[HSE06+D3(BJ)] triclinic C8H9N3O2Se2 (space group P-1): calculated band gap = 3.31 eV
[PBEsol] Ag2HgSnSe4 (space group Pmn21), +2% uniaxial strain along [001]: calculated band gap = 0.00 eV
[HSE06] trigonal SrTeWO6 (space group P3): calculated band gap = 4.19 eV
[HSE06] monoclinic Ga2S3 (space group Cm), -0.8% uniaxial strain along [001]: calculated band gap = 2.64 eV [expt.: unstrained Ga2S3 (Cc): band gap = 3.2 eV]